CHGNet 0.3.0 (machine-learned potential) gives hexagonal Y$_2$O$_3$ (P-3m1) (+1% equibiaxial strain in (10-10)) a lowest optical phonon frequency at Γ (imaginary shown as negative) of 114.1 cm⁻¹.